[r²SCAN] NiSe2 (nickel diselenide) (space group Pbca) (remark: doubtful: it includes the strain energy of another functional's geometry): total energy with respect to the pyrite-type structure = 0.670 meV atom⁻¹